Computed values

* wurtzite ZnO with silicon substituted on 4.17% of cation sites and a compensating cation-vacancy concentration of 4.17% of cation sites, zero stress, single Zn$_{44}$Si$_2$O$_{48}$ SQS, homogeneous polarization switching via the nonpolar h-BN-like phase: r²SCAN+rVV10 (remark: this method missed its lab check; real films switch at far lower fields) intrinsic coercive field for forward switching, from the steepest slope of the energy path 18.2 MV/cm, ideal coercive field from the steepest point of the switching energy profile, backward 18.1 MV/cm
* reaction HI* + O* → OH* + I* on Co/Si-terminated CoSi$_2$(110): optB88-vdW//rev-vdW-DF2 (remark: the same calculation in rev-vdW-DF2 missed its lab check; a lower minimum lies just before the saddle; the top lies below the separated reactants or products) transition-state energy relative to the separately adsorbed reactants -0.08 eV
* fluorinated β-Ga$_2$O$_3$(010) with 2.9 terminal and 8.7 bridging F per nm², surface Ga atom (bonded to 3 F and 3 O; 1.5 Å below the adsorbate-free surface's top heavy atom) beside reacted HfCl4 (split into Cl3Hf (on F and Ga) and Cl (on Ga)), adsorbed at an areal density of 0.73/nm²: HSE06 ΔSCF on r²SCAN+rVV10 geometries (remark: its lab check passed, but had no case like this; the surface is metastable, as it has a lower form; its calibration, in a metal, may not carry over; other products may be lower) Ga 2p3/2 core-level binding energy (CLBE, from the surface's pre-adsorption vacuum level, aligned to one measured peak) 1124.58 eV
* the reaction Rh(CH2CHCH2)(CO)2* → Rh(CH2CHCH)(CO)2* + H* on Si-terminated MnP-type RhSi(011) (axes b < a < c) precovered with 12.6 Si per nm², 1.58 nm² cell: r²SCAN+rVV10//rev-vdW-DF2 (remark: the same calculation in rev-vdW-DF2 missed its lab check on clean surfaces' barriers; the surface itself rearranges; the search may have missed a lower arrangement of the layer) transition-state energy referenced to the vapour-phase reactant -0.99 eV
* interstitially incorporated Sc in amorphous La$_2$O$_3$, charge state q = +3, arithmetic mean over cells: HSE06 on r²SCAN geometries (remark: not checked against measurements; a learned potential made the glass; a saddle is unconfirmed; a lower path may be missing; the glass settles at the lowest site, which raises the barrier) barrier for 10 Å migration out of its deepest site 8.46 eV
* Si$_3$N$_4$ film on the Si(111) substrate, N atom (bonded to 1 H at 1.01 Å and 2 Si at 1.67 to 1.72 Å; 5.7 Å from the defect's centre; 1.5 Å into the amorphous Si3N4 from the interface) at an N vacancy (charge 0; spin moment 1 μB; 1.2 Å into the amorphous Si3N4 from the interface) in a stack: r²SCAN ΔSCF on HSE06 geometries (remark: atoms' shifts narrowly missed their lab check; one small model of the interface; the mean of any spin-split line) N 1s binding energy shift relative to the average inside the defect-free amorphous Si$_3$N$_4$ 0.12 eV
* (111)-oriented germanium in which every top surface atom carries one H atom, etch step (*Ge)GeH2(OH) + HF(g) + H2O(g) → *GeH + GeH2F(OH)(g) + H2O(g) (HF breaking the last Ge-Ge back bond, with H2O as the proton's relay), A$_{cell}$ = 1.25 nm²: r²SCAN+rVV10 (remark: not checked against measurements) total binding energy of the two coadsorbed reactants relative to the free molecules and surface (negative if bound) -1.08 eV, relative energy of the separated products (separated reactants = 0) -0.08 eV, energy of the adsorbed products relative to the separated reactants -0.61 eV, ΔE for desorbing both volatile reaction products 0.53 eV
* HI adsorbed on Mo(110) precovered with 1.1 PhMe per nm², slab cell with a surface area of 1.75 nm²: rev-vdW-DF2 minimum adsorbate–surface I–Mo distance 2.81 Å, r(I–H) within the adsorbate 1.78 Å